Simulation summary

When Zr<sub>2</sub>Bi<sub>4</sub>Ag<sub>3</sub>LiO<sub>8</sub>Se<sub>4</sub> (space group C222) is calculated with MACE-MPA-0 (machine-learned potential) (remark: doubtful: the cell and its end members may not have kept one structure), the enthalpy of mixing ΔH<sub>mix</sub> from the I4/mmm end members Li<sub>2</sub>Bi<sub>2</sub>ZrO<sub>4</sub>Se<sub>2</sub> and Ag<sub>2</sub>Bi<sub>2</sub>ZrO<sub>4</sub>Se<sub>2</sub> is 0.410 meV atom⁻¹.